Calculated properties

Calculations on a neutral O-site vacancy (V_O) in Bi₄Ba₃O₁₂ (Im3̄) (supercell of 38 atoms) with r²SCAN yield an average DOS within approximately ±0.4 eV of the Fermi level of 0.080 states/eV per atom. With PBEsol, we obtain for a neutral Zn vacancy (site 4 of 6) in Mg3Zn8Ga (Cm) (36-atom cell) an average DOS within approximately ±0.4 eV of the Fermi level of 0.298 states/eV per atom. Calculations on a substitutional Mg impurity at the Ti site (Mg_Ti) in CuNi₂Ti (Pmmn) (1 out of 8) with HSE06 yield an average DOS within approximately ±0.4 eV of the Fermi level of 0.400 states/eV per atom. With PBEsol, we obtain for Cu substituting for Nb in Nb4O5 (P42/nmc) (1 in 16) an average DOS within approximately ±0.4 eV of the Fermi level of 0.350 states/eV per atom. With r2SCAN+rVV10, we obtain for orthorhombic Pt₃Si an average DOS within approximately ±0.4 eV of the Fermi level of 0.292 states/eV per atom. With AM05, we obtain for a neutral Au-site vacancy (V_Au) (next to 6 Au, 2 Ca and 6 La) in Au₆La₅Ca (C2/m) (supercell of 24 atoms) an average DOS within approximately ±0.4 eV of the Fermi level of 0.935 states/eV per atom. Calculations on a neutral Ca interstitial in Ca3TlN (Pm-3m) (40-atom cell) with r2SCAN+D3(BJ) yield an average DOS within approximately ±0.4 eV of the Fermi level of 0.610 states/eV per atom. Calculations on ordered TaW₀.₅Mo₀.₅Se₄ (P6̄m2) with r2SCAN-L yield an average DOS within approximately ±0.4 eV of the Fermi level of 0.371 states/eV per atom. With PBEsol, we obtain for a neutral Mg vacancy (site 5 of 7) in Mg14GaSn (Amm2) (32-atom cell) an average DOS within approximately ±0.4 eV of the Fermi level of 0.389 states/eV per atom. Calculations on Sn₄Fe₄Os₃RuZr₄ (P4̄3m) with OFR2 yield an average DOS within approximately ±0.4 eV of the Fermi level of 0.315 states/eV per atom. Calculations on SnAg₂Ba₅ (Fmmm) with HISS yield an average DOS within approximately ±0.4 eV of the Fermi level of 0.717 states/eV per atom. Calculations on IrCo₃Ti₂ (Pmn2₁) with HSE06 (remark: doubtful: it relaxed to a cell whose proportions differ from the given one's by over 8%) yield an average DOS within approximately ±0.4 eV of the Fermi level of 0.436 states/eV per atom. Calculations on a substitutional W impurity at the Zr site (W_Zr) in Ir₆Zr₂B (P4/mmm) (1 out of 8) with r2SCAN-L yield an average DOS within approximately ±0.4 eV of the Fermi level of 0.416 states/eV per atom. Calculations on ordered Cs₀.₅Rb₀.₅CdSb (P4mm) with HSE06 yield an average DOS within approximately ±0.4 eV of the Fermi level of 0.085 states/eV per atom. With HSEsol, we obtain for a substitutional P impurity at the N site (P_N) (site 3 of 5) in AlGa₅N₅As (Cm) (1 out of 15) an average DOS within approximately ±0.4 eV of the Fermi level of 0.026 states/eV per atom. With rVV10, we obtain for Mo₃TaSe₇Cl (P1) (middle pair) an average DOS within approximately ±0.4 eV of the Fermi level of 0.549 states/eV per atom. Calculations on a substitutional Sr impurity at the La site (Sr_La) (10-fold site) in Ir₂La₃ (R3̄) (11.1% Sr doping) with r2SCAN+SOC yield an average DOS within approximately ±0.4 eV of the Fermi level of 0.672 states/eV per atom. With HSE06, we obtain for Ge substituting for Ga (5-fold site) in Ca2Zn4Ga3Al (C222) (1 in 9) an average DOS within approximately ±0.4 eV of the Fermi level of 0.275 states/eV per atom. With LDA, we obtain for a neutral Sb-on-Y antisite defect (Sb_Y) (next to 3 Sb and 3 Te) in Y₈Sb₃PTe₄ (R3̄m) (supercell of 32 atoms) an average DOS within approximately ±0.4 eV of the Fermi level of 0.407 states/eV per atom. Calculations on a substitutional Al impurity at the Ti site (Al_Ti) in AgTi₂ (I4/mmm) (1 out of 18) with HSEsol yield an average DOS within approximately ±0.4 eV of the Fermi level of 0.412 states/eV per atom. Calculations on AgNi₂PdSc₄ (R3̄m) with PBEsol yield an average DOS within approximately ±0.4 eV of the Fermi level of 0.757 states/eV per atom. With HSE06, we obtain for a substitutional Al impurity at the In site (Al_In) in In₂Mg₆N (P4/mmm) (1 out of 8) an average DOS within approximately ±0.4 eV of the Fermi level of 0.270 states/eV per atom. With r²SCAN, we obtain for a neutral Pd-site vacancy (V_Pd) (site 5 of 5) in In₃Pd₁₂Pt (P4/mmm) (supercell of 32 atoms) an average DOS within approximately ±0.4 eV of the Fermi level of 0.870 states/eV per atom. With r²SCAN, we obtain for a substitutional Al impurity at the Cr site (Al_Cr) in B1 CrN (1 out of 16) (remark: not the ground state) an average DOS within approximately ±0.4 eV of the Fermi level of 0.517 states/eV per atom, a spin polarization P close to the Fermi level of 74.36 %, a net magnetic moment of the simulation cell (spin only) of 42.17 Bohr magnetons and a highest spin magnetic moment among all atomic sites of 2.744 Bohr magnetons. Calculations on InPd₂ (Pnma) with WC yield an average DOS within approximately ±0.4 eV of the Fermi level of 0.400 states/eV per atom. With r²SCAN, we obtain for ZnNb₁₃Ba₂O₁₈ (Fmm2) an average DOS within approximately ±0.4 eV of the Fermi level of 0.274 states/eV per atom. With r2SCAN+rVV10, we obtain for a neutral Mg-on-In antisite defect (Mg_In) (site 4 of 5) in Sn₃In₁₂Mg (P4/mmm) (supercell of 32 atoms) an average DOS within approximately ±0.4 eV of the Fermi level of 0.422 states/eV per atom. With HSE06, we obtain for Fe substituting for Ga in Nb2GaC MAX phase (P63/mmc) (25% Fe) an average DOS within approximately ±0.4 eV of the Fermi level of 0.331 states/eV per atom, a spin polarization P close to the Fermi level of 1.55 %, a net magnetic moment of the simulation cell (spin only) of 2.052 Bohr magnetons and a highest spin magnetic moment among all atomic sites of 3.083 Bohr magnetons. Calculations on a substitutional S impurity at the P site (S_P) in ScSrP (P4/nmm) (1 out of 8) with TM yield an average DOS within approximately ±0.4 eV of the Fermi level of 0.871 states/eV per atom. Calculations on a neutral W-site vacancy (v_W) in WV₂Si₆ (C222) (supercell of 36 atoms) with vdW-DF2 yield an average DOS within approximately ±0.4 eV of the Fermi level of 0.410 states/eV per atom. With OFR2, we obtain for a substitutional Hg impurity at the Al site (Hg_Al) in Al₂IrO₆ (P4₂/mnm) (1 out of 8) an average DOS within approximately ±0.4 eV of the Fermi level of 0.437 states/eV per atom. Calculations on a neutral Al-on-Cu antisite defect (Al_Cu) (next to 3 Al and 9 Cu) in Al₃Cu₂Ag₃ (P3m1) (supercell of 32 atoms) with HSE06 yield an average DOS within approximately ±0.4 eV of the Fermi level of 0.265 states/eV per atom.